1. 2H-MoS₂, substitutional C impurity at the S site adjacent to a substitutional N impurity at the S site: hybrid DFT (HSE06) pairing energy (energy cost of separating the pair) for E_F at the CBM 0.14 eV
2. B-Nb₂O₅, substitutional W impurity at the Nb site, at the defect's most favorable μ limit: r2SCAN with HSE06 band edges (remark: further charges may be stable) E_form at the VBM (q = +1) -3.07 eV
3. AgIrHf₄ in P4/mmm, #123: DFT (r2SCAN) electric field gradient (EFG) V_zz at iridium nuclei -11.8 ×10²¹ V/m², Ir-site field-gradient asymmetry parameter 0.00, unsigned quadrupole coupling constant (QCC) of Ir 233 MHz, highest-frequency Ir NQR line 117 MHz
4. Mn₂Zr₃Mg in P4/mmm, #123: DFT (r2SCAN) Curie temperature 795 K, mean-field ordering temperature 1040 K, Curie-Weiss temperature θ_CW 1040 K, energy width of the spin-wave spectrum 287 meV
5. Tc₂HgLaO₈ in P3̄m1, #164: DFT (r2SCAN) Curie temperature 71 K, mean-field ordering temperature 115 K, Curie-Weiss temperature θ_CW 115 K, quadratic spin-wave dispersion coefficient 331 meV Å², A_ex 0.52 pJ/m
6. Ti₂AlSr₃O₉ in P3̄m1, #164: DFT (r2SCAN) Curie temperature 40 K
7. Ir₂Ni₂Co₃ in C2/m, #12: DFT (r2SCAN) electric field gradient (EFG) V_zz at iridium nuclei -6.74 ×10²¹ V/m², Ir-site field-gradient asymmetry parameter 0.87
8. Zn₃O₉S₂ in P2₁/m, #11, substitutional In impurity at the Zn site, 2a (0, 0, 0), allowed μ_i giving the lowest defect ΔH_f: r2SCAN with HSE06 band edges defect formation energy E^f for a mid-gap Fermi level 0.53 eV